Simulation summary

vdW-DF predicts that the (110) surface of BaSrMgIn [F-43m] (8.8 Å film) (remark: doubtful) has a density of states N(E) averaged over approximately E_F ± 0.2 eV of 0.921 states/eV per atom.

r²SCAN+rVV10 gives the point defect Cd_{Mg}^{0} (site 3 of 3) in Zn2CdMg3Te6 [Cm] (36 atoms per supercell, pure elements as reference) a defect formation enthalpy ΔH_f of 1.02 eV.

PET-OMat-S (machine-learned potential) gives the point defect Si_{Ga} in GaCrV6 [Pm-3] (substituted fraction x = 1/4) a ΔE_sub of -1.17 eV.

HSE06 gives the point defect Zr_{Ta} in Mo3Nb2Ta [Cmm2] (substituted fraction x = 1/4) a density of states N(E) averaged over approximately E_F ± 0.4 eV of 0.657 states/eV per atom.

PBEsol predicts that MnZr6Si2 [P-62m] has a second-order elastic constant C33 of 143.8 GPa, a second-order elastic constant C44 of 66.08 GPa and a Voigt-Reuss-Hill Poisson ratio ν_VRH of 0.326.

PBEsol gives the point defect V_{In}^{0} (site 2 of 6) in AlGaIn6N8 [Cm] (32 atoms per supercell, pure elements as reference) a defect formation enthalpy ΔH_f of 6.24 eV.

HSE06 gives AlIn3P2As2 [Fmm2] a mass density of 4.751 g/cm^3, a mean nearest-neighbour distance of 2.473 Å, a length of lattice vector a of 8.310 Å, a b-axis lattice constant of 8.338 Å, a cell parameter along the c axis of 11.77 Å and a mean interatomic distance between indium and its 4 nearest neighbouring atoms of 2.593 Å.

SevenNet-0 (machine-learned potential) predicts that RuBa2LiO6 [Fm-3m] has a lowest zone-centre optic mode frequency (negative when imaginary) of 107.6 cm⁻¹.

r2SCAN predicts that a Mn2VNb(110) slab [P4/mmm] (4.1 Å slab) (remark: doubtful) has a surface energy γ of 2.07 J m-2.

HISS predicts that a Pd3V2(110) slab [I4/mmm] (5.7 Å slab) has a calculated energy gap of 0.00 eV.

PET-OMat-S (machine-learned potential) predicts that PdPt4Te [Cm] has a B_0 of 170 GPa.

rVV10 gives Mo2Ta2CN3 [P3m1] an E_f of -0.57 eV per atom.